Simulation summary

Calculations on Zn8Ga4NbSb3N16 (space group P1, no. 1) with HSEsol yield a density of 6.36 g/cc and a formation energy with respect to competing phases of 22 meV/atom. Calculations on LuY2CuO6 (space group P2/c, no. 13) with r2SCAN yield a density of 6.71 g/cc, a formation energy with respect to competing phases of 26 meV/atom and an E_coh per atom of 6.41 eV/atom. Calculations on Pt7Al (space group P4/mbm, no. 127) with r2SCAN yield a density of 19.22 g/cc, a formation energy with respect to competing phases of 6 meV/atom, an E_coh per atom of 5.77 eV/atom and a density of states at the Fermi energy of 1.08 per eV per atom. With r2SCAN+rVV10, we obtain for Li2MgF4 (space group Fd-3m) a density of 2.74 g/cc and an E_coh per atom of 4.63 eV/atom. With r2SCAN+U+rVV10, we obtain for Na2Co5O10 (space group P1) a density of 4.43 g/cc and a formation energy with respect to competing phases of 35 meV/atom. With r2SCAN+U+rVV10, we obtain for Mn3H4As2O8 (space group P-3, no. 147) a density of 3.63 g/cc and a formation energy with respect to competing phases of -2 meV/atom. With r2SCAN+rVV10, we obtain for Ag5AuSc2Sb4S12 (space group P-1, no. 2) a density of 4.72 g/cc and an E_coh per atom of 3.76 eV/atom. With r2SCAN+U, we obtain for GdYBi22Cu8O48 (space group C2, no. 5) a density of 8.63 g/cc and a formation energy with respect to competing phases of 75 meV/atom. Calculations on RaRhAl4 (space group Pmma) with PBEsol yield a density of 5.56 g/cc and a density of states at the Fermi energy of 0.36 per eV per atom. With r2SCAN+rVV10, we obtain for CaCoSi (space group P4/nmm) a density of 3.76 g/cc, an E_coh per atom of 4.48 eV/atom and a density of states at the Fermi energy of 0.482 per eV per atom. Calculations on Ir8As8Te3Se5 (space group P1) with r2SCAN+rVV10 yield a density of 10.93 g/cc, a formation energy with respect to competing phases of 20 meV/atom and an E_coh per atom of 4.97 eV/atom. Calculations on LuTa4Re3Os2 (space group P4/mmm, no. 123) with r2SCAN yield a density of 18.43 g/cc, a formation energy with respect to competing phases of -1 meV/atom, an E_coh per atom of 8.00 eV/atom and a density of states at the Fermi energy of 0.16 per eV per atom.